First-principles data

* monoclinic Ga₃BN₄ (Cm): r²SCAN with independent particles and HSE06's gap Abbe coefficient 30.8, variation of the optical absorption onset with polarisation 0.31 eV, high-frequency dielectric constant ε∞ in the independent-particle approximation 4.95, maximum theoretical power conversion efficiency (PCE) of a solar absorber layer 500 nm thick 0.4 %, linear absorption coefficient at a wavelength of 589 nm 0.00 per μm
* tetragonal NaBiSe₂ (P4₁2₁2), (100) surface: r²SCAN+rVV10 surface energy per unit area 0.38 J/m^2
* NaTl6In7S14 (R-3), temperature: 600, bands: hse06, carriers: electrons, doping: 19: r²SCAN's bands fitted to HSE06's (with spin-orbit coupling) bandgap of the input band structure (HSE06 with SOC) 1.34 eV
* Ag2ZnSnO4 (P2/m): hybrid DFT (HSE06) formation energy from the elements -1.04 eV/atom
* tetragonal Cs₂PbSi (P4̄2c): hybrid DFT (HSE06) mean atomic volume 46.1 Å³ per atom
* orthorhombic LaVO₃ (Pnma): r²SCAN+U min ω_opt(Γ) 76 cm^-1
* orthorhombic NaAl₄W₃Re₄O₂₇ (Pmc2₁), (100) surface: DFT (r2SCAN) surface energy per unit area 1.08 J/m^2
* tugarinovite (MoO₂): DFT-PBEsol total magnetic moment per atom 0.00 μB/atom
* cubic Ac₂Ge₂O₇ (Fd3̄m): DFT (r2SCAN) theoretical density 8.14 g/cm³, decomposition energy ΔEd (compound minus competing phases) 265 meV per atom, E_coh per atom 5.71 eV/atom
* tetragonal Ti₄Pt₃ (I4/mmm): DFT-PBEsol formation energy from the elements -0.75 eV/atom
* rhombohedral Co₃CrO₆ (R3): hybrid DFT (HSE06) calculated band gap 3.20 eV
* AuGeSiP3 (Cc): r²SCAN+rVV10 theoretical density 5.51 g/cm³, decomposition energy ΔEd (compound minus competing phases) 69 meV per atom, E_coh per atom 3.99 eV/atom
* rhombohedral NaTaO₂ (R3m): DFT (r2SCAN) total magnetic moment per atom 0.00 μB/atom
* HgBeTe2 (I-42d), carriers: electrons: full matrix elements in PBEsol, on HSE06's bands electron mobility calculated with full electron–phonon matrix elements 250 cm²/(V s)
* tetragonal BiAsO₄ (I4₁/amd): DFT (r2SCAN) shear modulus G 36 GPa, Young's modulus 98 GPa
* rhombohedral ScZr (R3̄m): r²SCAN+D4 mean atomic volume 23.9 Å³ per atom
* monoclinic Pt₂SnSb₂Te (P2₁): r²SCAN+rVV10 mean atomic volume 22.8 Å³ per atom
* LiAl3 (R-3m), spin-orbit: if heavy: linear response in r²SCAN λep (r2SCAN, with any SOC correction) 0.51
* monoclinic Mg₂Pt₃O₈ (C2/m): DFT (r2SCAN) mean atomic volume 11.6 Å³ per atom
* cubic Si₁₅C₁₂N₄ (I4̄3m): DFT (r2SCAN) formation energy from the elements -0.47 eV/atom
* BaBi2 (P21/c), no spin: r²SCAN+rVV10 calculated band gap 0.13 eV
* V3(BO3)2 (Pnnm), temperature: 300: Boltzmann equation in r²SCAN+U (remark: without scattering by spins) average lattice thermal conductivity at 300 K (r2SCAN+U) 17.0 W/m-K, lowest directional κL at 300 K (r2SCAN+U, phonon BTE) 16.01 W/m-K, κL,max/κL,min at 300 K from the r²SCAN+U phonon BTE 1.14
* cubic NbFeSb (F4̄3m), temperature: 300, bands: hse06, carriers: electrons, doping: 19: strained cells' levels (r²SCAN, without spin-orbit coupling) conduction-band deformation potential 1.6 eV
* tetragonal LiAgGa₂Se₄ (I4̄): HSE06+D3 total magnetic moment per atom 0.00 μB/atom